{"formula": "β-phase Si3N4(0001) covered by 6.0 OH and 6.0 NH per nm²", "case": "bis(cyclopentadienyl)dimethylhafnium adsorbed, 1.50 nm² cell, gas at 10 Pa", "xc": "transition-state theory on r2SCAN+rVV10", "remark": "not checked against measurements; the slab has a lower form", "log10 of the equilibrium fractional coverage by the intact molecule, ignoring reactions (250 °C)": -8.0}
{"formula": "Si(100) slab with H surface coverage of 10.2 atoms per square nanometre, built from the bare p(2×2) surface with buckled dimers", "case": "reaction H(g) → H(surface), 1.18 nm² cell", "xc": "rev-vdW-DF2//r2SCAN+rVV10", "remark": "r2SCAN+rVV10 missed its lab check on metals; a rebuilt layer, which a real surface needn't reach", "mean reaction energy (from zero up to this coverage) [eV]": -3.09}
{"formula": "V_O near the a-HfO2/a-InGa3Zn2O8 interface", "case": "6.3 Å into the amorphous InGa3Zn2O8 from interface 1, at a site bonded to 2 Ga + 1 In", "xc": "TASK", "remark": "one site in one model; a metastable level in HSE06; the glass itself may hold the carrier; a nearby site is lower; a lower state of another sort isn't counted; a lower structure may be missing; the same calculation in HSE06 missed its lab check", "transition level above valence band of amorphous InGa3Zn2O8 (+2/+1) [eV]": 1.99}
{"formula": "the gas-phase reaction Si(SiH3)(OMe)3 → Si(OMe)3 + SiH3", "xc": "ωB97M(2)//PBE0-D3(BJ)", "bond dissociation enthalpy at 298 K [kJ/mol]": 335.7}
{"formula": "amorphous In-Ga-Zn oxide (In:Ga:Zn = 4:2:3)", "case": "O atom (bonded to 3 In and 1 Zn; 2.93 Å from the defect) at an O vacancy holding one H (charge +1; as H on metal; the missing O was bonded to 3 In and 1 Zn; nearest metals In at 2.1 Å, In at 2.3 Å, Zn at 2.4 Å, In at 2.7 Å and Zn at 3.1 Å)", "xc": "r²SCAN", "remark": "not checked against measurements; a learned potential made the glass; without the cell's charged background, about 0.2 eV higher per unit of positive charge; with the core hole its sign may differ", "initial-state O 1s binding-energy shift (relative to its element's mean in the defect-free film) [eV]": 0.36, "initial-state O 1s binding-energy shift (relative to the same atom without the defect) [eV]": 0.11}
{"formula": "α-cristobalite SiO2(101) with 4.9 ≡Si-OH per nm² (one OH per surface Si bearing it)", "case": "etch step (*O)2SiF2 + HCl(g) → (*O)SiClF2 + *OH (HCl breaking the Si-O back bond; once the site has reacted with 1 HF), 1.63 nm² cell", "xc": "r2SCAN+rVV10", "Si-Cl distance at the transition state (a bond that the reaction forms) [Å]": 2.48, "O-H distance at the transition state (a bond that the reaction forms) [Å]": 1.14, "Cl-H distance at the transition state (a bond that the reaction breaks) [Å]": 1.61, "Si-O distance at the transition state (a bond that the reaction breaks) [Å]": 1.76, "lower bound on the transition state's imaginary frequency [cm-1]": 368}
{"formula": "reaction IrH(PF3)4(g) + 6 H2(g) + 11/3 NH3(g) → Ir(s) + 11/6 N2(g) + 4 PH3(g) + 12 HF(g)", "xc": "ωB97M-V with measured sublimation enthalpies", "remark": "this method missed its lab check", "reaction enthalpy at 298 K [eV]": 10.53}
{"formula": "Ga-Zn-O in the amorphous phase (Ga:Zn at. ratio 1:1)", "case": "O atom (bonded to 4 Zn; 2.98 Å from the defect) at an O vacancy (charge +2; the missing O was bonded to 2 Ga and 1 Zn; nearest metals Ga at 1.9 Å, Ga at 2.0 Å, Zn at 2.2 Å, Zn at 3.1 Å and Ga at 3.2 Å)", "xc": "HSE06 on r2SCAN geometries", "remark": "such values missed their lab check; a learned potential made the glass", "quadrupole coupling C_Q of ¹⁷O [MHz]": -2.38}